Calculated properties

At the DFT-r2SCAN level, an O atom (bonded to 1 In, 2 Ga and 1 Zn; 3.79 Å from the defect) at interstitial H (charge -1; as a hydroxyl; nearest metals Ga at 2.2 Å, Zn at 2.4 Å, Zn at 2.5 Å, Ga at 2.5 Å and Zn at 2.6 Å) in amorphous In-Ga-Zn-O (In:Ga:Zn = 1:2:1) (remark: not checked against measurements; a learned potential made the glass; metals trap two of the electrons, and in HSE06 such forms are almost never as stable as charge +1; includes a lasting rearrangement of the glass; without the cell's charged background, about 0.2 eV higher per unit of positive charge; with the core hole its sign may differ) shows an initial-state O 1s binding-energy shift (relative to its element's mean in the defect-free film) of -0.02 eV and an initial-state O 1s binding-energy shift (relative to the same atom without the defect) of 0.02 eV. At the r2SCAN+rVV10 level, the reaction O-Ti(NMe2)3* + H2O → O-Ti(NMe2)2(OH)* + HNMe2 (co-reactant's ligand exchange; following O-H* + Ti(NMe2)4 → O-Ti(NMe2)3* + HNMe2; the grafted Ti is bonded to two O of the surface) on monoclinic ZrO2(-111) hydroxylated to 4.5 bridging OH/nm² (1.33 nm² surface cell) shows a length of the new Ti-O bond in the product of 1.86 Å. According to transition-state theory on RPBE//r2SCAN+rVV10, the etch step HF(g) → F (on 1 Al) + H (on 1 O), with the surface's O-Al and O-Al parted (HF splitting its H-F bond, starting over Al and O) on a-Al2O3 (7.2 F/nm²) (1.11 nm² supercell) (remark: not checked against measurements; one patch of a glass that a learned potential made; the surface is metastable, as it has a lower form) has a log10 of the rate constant of crossing the barrier in s⁻¹ (from the adsorbed state, 25 °C) of 5.2, a log10 of the rate constant of crossing the barrier in s⁻¹ (from the adsorbed state, 250 °C) of 8.6 and a log10 of the rate constant of crossing the barrier in s⁻¹ (from the adsorbed state, 600 °C) of 10.4. According to HSE06 + transition-state theory with a kT/h prefactor, a Ge dangling bond (backed by two Ge and one O) near the interface of Al2O3 on Ge(001) (0.3 Å into the Ge from interface 2, the lower (001) face of Ge against Al2O3, total charge 0, reaction: Ge-H → bare Ge + H on a nearby anion) (remark: one path at one site in one model; not checked against measurements) has a log10 of the zero-point-corrected forward rate per second (at 125 °C) of 8.0 and a log10 of the zero-point-corrected forward rate per second (at 400 °C) of 10.3. According to rev-vdW-DF2, the band of the C-C stretch of CH3 bonded to C (the 3rd highest in wavenumber of 3 such; 2 modes per cell) at the reacting site after the step N-H* + Mo(NtBu)2(NMe2)2 → N-Mo(NtBu)2(NMe2)* + HNMe2 on β-Si3N4(0001) with surface densities of 6.0 nm⁻² for NH2 and 6.0 nm⁻² for NH (1.5 nm² supercell) (remark: such values missed their lab check in r2SCAN+rVV10; the product may have lower forms) has a harmonic wavenumber (intensity-weighted mean) of 792 cm-1. According to LAK on r2SCAN geometries, a Ga atom (bonded to 4 O; 2.43 Å from the defect) at interstitial H (charge +1; as a hydroxyl; nearest metals Ga at 2.4 Å, Ga at 2.4 Å, Ga at 2.4 Å, Ga at 2.5 Å and Ga at 2.9 Å) in amorphous Ga-Zn-O with Ga:Zn = 5:1 (remark: such values missed their lab check; a learned potential made the glass) has a quadrupole coupling C_Q of ⁷¹Ga of -23.3 MHz. According to PBEsol on HSE06 geometries, O on N's site next to Si on B's site in h-BN [P63/mmc] (at the measured lattice, charge +1, spin 1/2, about Cs symmetry, nucleus: B with 3 N at 1.44 to 1.45 Å, 3.21 Å from the atom with the most spin, mean of 2 alike) has an isotropic ¹¹B hyperfine coupling a of -1.36 MHz, an axial ¹¹B hyperfine coupling b (A∥ = a + 2b) of 1.11 MHz, a quadrupole coupling eQVzz/h of ¹¹B of 3.43 MHz and a net spin on the atom (in its Voronoi cell) of 0.009 electrons. According to rev-vdW-DF2 on r2SCAN+rVV10 geometries, the reaction Si-N + H2S → Si-SH + H-N of one molecule with one Si-N bond in non-crystalline Si2N2O (one typical site, r(Si–N) = 1.75 Å, CN of attacked Si = 1 O + 3 N, CN of leaving N = 3 Si, θ(Si–N–Si) = 87°, 134° from the reacting bond) (remark: the same calculation in r2SCAN+rVV10 missed its lab check on reaction energies; a learned potential made the glass; the attacked bond doesn't fully break) has a reaction energy (from the free gas and the empty glass, negative if favourable) of 2.62 eV. At the DFT-HSE06 level, C_i-B_C in diamond (carbon) (ground-state structure at each charge state q) (remark: the spin is unsure) shows a lowest principal value of the elastic dipole (positive if it expands the crystal) (charge -1, Fermi level at the valence band top) of 21.2 eV, a middle principal value of the elastic dipole (positive if it expands the crystal) (charge -1, Fermi level at the valence band top) of 21.9 eV and a highest principal value of the elastic dipole (positive if it expands the crystal) (charge -1, Fermi level at the valence band top) of 65.8 eV. At the DFT-HSE06 level, C on Si's site next to Cl on C's site in 4H-SiC [P63mc] (4H polytype, charge +2, spin 1/2, on the hexagonal site of Si and the quasi-cubic site of C, about Cs symmetry, nucleus: C with 1 C at 1.57 Å and 3 Si at 1.91 to 1.95 Å, 1.57 Å from the atom with the most spin, mean of 2 alike) shows a principal ¹³C hyperfine value (smallest in size) of -13.8 MHz, a principal ¹³C hyperfine value (middle in size) of -17.9 MHz, a principal ¹³C hyperfine value (largest in size) of -19.8 MHz and a core-polarization part of the isotropic ¹³C hyperfine coupling of 1.19 MHz. At the DFT-PBEsol level, O-deficient, N-doped monoclinic HfO2 (P21/c), 3.12% of anion sites holding N and 1.56% of O sites empty for charge neutrality (Hf32O61N2 supercell in its lowest-energy orientation, clamped to the +2% biaxially strained (111) plane of the polar phase) (remark: not checked against measurements) shows an energy relative to the polar Pca21 film of -23.4 meV per formula unit. At the optB88-vdW//rev-vdW-DF2 level, Ni(iPr-dad)2 adsorbed on Ni/Si-terminated NiSi(111) precovered with 2.6 H per nm² (1.54 nm² cell, iPr-dad: 1,4-diisopropyl-1,4-diazabutadiene) (remark: the same calculation in rev-vdW-DF2 missed its lab check on clean surfaces) shows an adsorption energy (negative if bound) of -1.58 eV.